Computed values

thorium nitride iodide in P4/nmm | HSE | calculated energy band gap: 3.8 eV